Computed values

Within GGA-PBE, CoAg2Cu (R3m, No. 160) (-1% axial strain in the [0001] direction) is found to have a net moment of 0.4 μB/atom.

Within PET-MAD-S 1.6 (machine-learned potential), LaScF6 (P2/m, No. 10) (remark: without LO-TO splitting) is found to have a top optical phonon of 509 cm-1.

Within r²SCAN, GaAl2As3 (P3m1, No. 156) ((11-20) biaxial strain, ε = +2%) is found to have a volume of 24 Å³/atom.

Within MACE-MPA-0+D3(BJ) (machine-learned potential), CdI2-type tin diselenide (remark: without LO-TO splitting) is found to have a top optical phonon of 212 cm-1.

Cd3Zn3S5Se (Cm, No. 8) (biaxially strained by +1% in the (001) plane, cell otherwise fixed) was studied in PBE0@PBE, where its calculated band gap equals 3.0 eV.

Within SCAN, lanarkite (Pb2SO5) is found to have a calculated band gap of 3.4 eV.

Sc2In2BN5 (Cm) was studied in GGA-PBE (remark: doubtful), where its hole mass (harmonic mean over directions) equals 0.727 m_e.

Within MACE-MPA-0 (machine-learned potential), ScGa2AlO6 (Cm, No. 8) ((001) biaxial strain, ε = +4.5%) is found to have an energy relative to the unstrained cell of 41.97 meV/atom and a mean in-plane stress, positive in tension of 12.70 GPa.

Tl3AsSe2S (Cm, No. 8) (+0.8% axial strain in the [001] direction) was studied in GGA-PBE, where its lattice constant a equals 7.855 Å, its lattice constant b equals 10.07 Å, its lattice constant c equals 6.422 Å, its density equals 6.679 g/cm³, its mean distance to the nearest neighbour equals 2.640 Å and its shortest distance from Tl to its first shell of neighbours equals 3.006 Å.

Within GGA-PBE, MnCo2Pd (Pmm2, No. 25) (constrained to the MnCo2Ni lattice) is found to have a density of states within about 0.2 eV of the Fermi level of 1.402 states/eV per atom, a mean Fermi velocity of 1.901 10⁵ m/s, a spin polarisation near the Fermi level of 26.27 % and a largest spin moment on one atom of 2.075 μB.

Co3Pd (P-6m2, No. 187) was studied in vdW-DF2, where its density of states within about 0.2 eV of the Fermi level equals 0.969 states/eV per atom, its mean Fermi velocity equals 2.982 10⁵ m/s, its spin polarisation near the Fermi level equals -70.54 % and its largest spin moment on one atom equals 1.712 μB.

Within r²SCAN, ordered Hf0.25Zr0.75C (C2/m, No. 12) is found to have a density of 8.036 g/cm³, a mean distance to the nearest neighbour of 2.337 Å, a lattice constant a of 11.01 Å, a lattice constant b of 3.319 Å, a lattice constant c of 5.748 Å and a β of the conventional cell of 100.0 °.